Computed values

1T-TiSe₂ (space group P-3m1, no. 164), two-dimensional (2D) nanosheet, 3 layers; r2SCAN+D3(BJ); density of states N(E) averaged over approximately EF ± 0.2 eV: 0.222 states/eV per atom
TaNbWRu9 (space group P3m1); PET-OMat-S (machine-learned potential); E_f: -0.11 eV/atom
hexagonal ordered Ta₀.₂₅Nb₀.₇₅N (space group P-6m2, no. 187), neutral V_Nb center (site 2 of 2), 32-atom cell; PBEsol; density of states N(E) averaged over approximately EF ± 0.4 eV: 0.257 states/eV per atom
monoclinic Sc₃BiSeTe₅ (space group Cm, no. 8), two-dimensional (2D) nanosheet, 1 layer; LDA; E_f: -0.86 eV/atom
orthorhombic AuCoSi₂(010) slab (space group Pmc2₁, no. 26), 12.0 Å film; PBE; surface formation energy: 1.35 J/m^2
rhombohedral ordered In₀.₅Ga₀.₅Se (space group R3m, no. 160), two-dimensional (2D) nanosheet, 3 layers; PBE+D3(BJ); theoretical bandgap energy: 0.75 eV
tetragonal MnLaSi(100) slab (space group P4/nmm, no. 129), 8.0 Å film; rVV10; theoretical bandgap energy: 0.00 eV
orthorhombic Pb₄Pt(001) slab (space group Ccce, no. 68), 10.0 Å film; optB88-vdW; density of states N(E) averaged over approximately EF ± 0.2 eV: 0.666 states/eV per atom
orthorhombic PdTiSi₂(100) slab (space group Pmn2₁, no. 31), 3.9 Å film; PBEsol; density of states N(E) averaged over approximately EF ± 0.2 eV: 0.681 states/eV per atom
AlN, neutral Alᵢ center, under +1% of biaxial strain in the (0001) plane, 36-atom cell; PBE (remark: doubtful); net spin magnetisation per cell: 0.938 Bohr magnetons
tetragonal ordered InSb₀.₅As₀.₅(100) slab (space group P-4m2, no. 115), 6.8 Å film; optB88-vdW; EA: 4.37 eV
rhombohedral GaBiO₃ (space group R3c, no. 161), neutral V_O center, 30-atom cell, from the pure elements; PBE; formation energy E_f: 3.74 eV